Simulation summary

When an N atom (in C8H24N4Ta; bonded to 2 C and Ta) of the adsorbed product of the step Ta(NMe2)5 → Ta(NMe2)4* + NMe2* on adsorbate-free Mo(110) (adsorption density 0.89 nm⁻²) is calculated with r2SCAN+rVV10 (remark: the product may have lower forms), the shortest bond length N-C is 1.44 Å, the longest bond length N-C is 1.45 Å, the bond length N-Ta is 2.05 Å and the height above the adsorbate-free surface's top heavy atom is 4.6 Å.
We ran ωB97M-V on the gas-phase reaction Ag(OEt) → Ag(OH) + C2H4 (remark: not checked against measurements; the program warned about an electronic state) and found that its activation enthalpy at 298 K (one step) is 211.4 kJ/mol, its Gibbs energy of activation at 298 K and 1 bar (one step) is 213 kJ/mol, its Gibbs energy of activation at 500 K and 1 bar (one step) is 214 kJ/mol, its Gibbs energy of activation at 700 K and 1 bar (one step) is 215 kJ/mol and its activation entropy at 298 K and 1 bar (one step) is -4 J/(mol K).
We ran r2SCAN+rVV10 on a single Ir adatom on bare TaC(100) (unreacted with the surface) (remark: this method missed its lab check) and found that its binding energy against the free atom (positive if bound) is 5.68 eV.
We ran ωB97M-V//ωB97X-D3(BJ) on the gas-phase dissociation Zr(NEtMe)3 → Zr(NEtMe)2 + NEtMe (remark: not checked against measurements; a ground state's spin is unsure; spin-contaminated) and found that its bond dissociation energy at 0 K is 3.80 eV.
When an O atom (bonded to 3 In and 1 Zn at 2.10 to 2.15 Å) in amorphous indium gallium zinc oxide with an atomic ratio of In:Ga:Zn = 4:1:1 (defect-free, melt-quenched sample 1) is calculated with HSE06 on r2SCAN geometries (remark: such values missed their lab check; a learned potential made the glass), the quadrupole coupling C_Q of ¹⁷O is 2.38 MHz.
We ran HSE06+D3(BJ)//r2SCAN+rVV10 on Bi4 cluster adsorbed on the clean (-111) surface of monoclinic HfO2 (lowest-energy geometry found, no chemical reaction with the support) (remark: the same calculation in r2SCAN+rVV10 missed its lab check) and found that its binding energy per atom against isolated adatoms (positive if bound) is 1.33 eV, its binding energy per atom against free atoms (positive if bound) is 2.50 eV and its energy to split into adsorbed clusters of 2 and 2 atoms is 1.89 eV.
When TS3 for Si–O cleavage by HF in the SiO2 cluster model SiF3-OSi(OH)3 in aqueous solution (3 further explicit waters, etchant at 1 mol/L, associative path; at this point: H transfer) is calculated with ωB97M-V/SMD//B3LYP-D4, the Si-O Wiberg bond order (bond to the leaving group) is 0.45, the intrinsic atomic orbital charge on the central Si is 1.99 e and the intrinsic atomic orbital charge on the leaving O is -0.92 e.
When monoclinic (P21/c) ZrO2 with Ti on 12.5% of the cation sites (stress-free, one quasi-random Zr28Ti4O64 cell) is calculated with r2SCAN+rVV10 (remark: not checked against measurements), the shortest edge of the pseudocubic cell is 5.087 Å, the middle edge of the pseudocubic cell is 5.191 Å and the longest edge of the pseudocubic cell is 5.268 Å.
We ran HSE06 on Se replacing O in InGaZnO4 (space group P2/m) (cations ordered, energetically most favourable configuration at each charge) (remark: not checked against measurements) and found that its lowest principal value of the elastic dipole (positive if it expands the crystal) (charge 0) is 15.5 eV, its middle principal value of the elastic dipole (positive if it expands the crystal) (charge 0) is 16.3 eV and its highest principal value of the elastic dipole (positive if it expands the crystal) (charge 0) is 24.2 eV.
We ran HSE06-D3(BJ) on the band of the bend of OH bonded to Si (mixed with the motion of the slab's own bonds; Si-O stretch of OH bonded to Si; 8 modes per cell) on OH-terminated α-cristobalite SiO2(101) with 4.9 single Si-OH groups per nm² (1.6 nm² per periodic cell) (remark: such values missed their lab check in r2SCAN+rVV10) and found that its harmonic wavenumber (intensity-weighted mean) is 957 cm-1.
We ran PBE0-D3(BJ)//ωB97X-D3(BJ) on gaseous PtOBr (name: bromooxoplatinum) (remark: not checked against measurements) and found that its anion vertical detachment energy is 3.66 eV.
We ran scalar-relativistic r2SCAN on the P + Re system (two neutral atoms in free space) (lowest state found, impact parameter b = 0, vs. E_cm) (remark: not checked against measurements; lacks spin-orbit coupling, which matters here) and found that its distance of closest approach (at 1 eV) is 1.659 Å, its distance of closest approach (at 3 eV) is 1.606 Å, its distance of closest approach (at 10 eV) is 1.481 Å, its distance of closest approach (at 30 eV) is 1.297 Å, its distance of closest approach (at 100 eV) is 1.039 Å and its distance of closest approach (at 300 eV) is 0.809 Å.